Relaxed structures from a DFT study of SiH3 adsorbed on Si-terminated C49-TiSi2(021) (axes a < c < b)

They can include metastable forms and reference structures, such as a clean host or a free molecule. Learned potentials proposed many of the starting structures, and made any amorphous part.

A slab (H3Si61Ti30), relaxed in rev-vdW-DF2 with the first 50 atoms held:
94
Lattice="11.7086 0 0 -1.6479 11.592 0 0 0 25" pbc="T T F"
Si 1.822 2.099 6
Si 10.859 4.418 6
Si 8.188 6.736 6
Si 5.517 9.055 6
Si 2.845 11.373 6
Si 8.806 2.053 6.371
Si 6.135 4.371 6.371
Si 3.464 6.689 6.371
Si 0.793 9.008 6.371
Si 9.83 11.326 6.371
Ti 7.108 0.096 7.026
Ti 4.437 2.414 7.026
Ti 1.766 4.732 7.026
Ti -0.906 7.051 7.026
Ti 8.132 9.369 7.026
Ti 11.299 2.226 7.299
Ti 8.627 4.544 7.299
Ti 5.956 6.863 7.299
Ti 3.285 9.181 7.299
Ti 0.614 11.499 7.299
Si 9.6 0.269 7.954
Si 6.929 2.587 7.954
Si 4.258 4.906 7.954
Si 1.586 7.224 7.954
Si -1.085 9.543 7.954
Si 4.876 0.222 8.325
Si 2.205 2.541 8.325
Si -0.466 4.859 8.325
Si 8.571 7.177 8.325
Si 5.9 9.496 8.325
Si 0.732 0.844 9.162
Si 9.77 3.162 9.162
Si 7.098 5.481 9.162
Si 4.427 7.799 9.162
Si 1.756 10.117 9.162
Si 7.717 0.797 9.533
Si 5.045 3.115 9.533
Si 2.374 5.434 9.533
Si -0.297 7.752 9.533
Si 8.74 10.07 9.533
Ti 3.347 1.158 10.188
Ti 0.676 3.477 10.188
Ti 9.713 5.795 10.188
Ti 7.042 8.114 10.188
Ti 4.371 10.432 10.188
Ti 10.209 0.97 10.46
Ti 7.538 3.289 10.46
Ti 4.866 5.607 10.46
Ti 2.195 7.926 10.46
Ti -0.476 10.244 10.46
Si 5.852 1.333 11.123
Si 3.164 3.66 11.135
Si 0.508 5.964 11.134
Si 9.526 8.308 11.116
Si 6.865 10.606 11.13
Si 1.14 1.333 11.531
Si 10.201 3.629 11.536
Si 7.517 5.963 11.514
Si 4.844 8.28 11.516
Si 2.171 10.605 11.518
Si 6.051 4.266 12.324
Si 3.373 6.583 12.32
Si 0.702 8.915 12.329
Si 9.734 11.229 12.318
Si 8.754 1.956 12.393
Si 10.28 6.512 12.73
Si 3.945 1.824 12.764
Si 7.612 8.767 12.812
Si 4.94 11.091 12.794
Si 1.261 4.145 12.855
Ti 8.594 4.517 13.334
Ti 5.905 6.801 13.337
Ti 3.231 9.123 13.332
Ti 0.561 11.459 13.357
Ti 11.284 2.173 13.467
Ti 6.461 2.036 13.581
Ti 3.804 4.362 13.613
Ti 1.119 6.705 13.606
Ti 10.146 9.004 13.592
Ti 7.46 11.296 13.567
Si -0.623 4.91 14.31
Si 8.502 7.063 14.347
Si 4.784 0.148 14.351
Si 2.228 2.405 14.361
Si 5.807 9.391 14.35
Si 6.227 4.454 14.643
Si 3.545 6.782 14.632
Si 0.868 9.111 14.647
Si 9.886 11.358 14.638
Si 8.741 2.071 14.777
H 0.092 2.507 15.328
Si 10.493 2.435 16.227
H 10.551 3.747 16.944
H 10.771 1.296 17.16
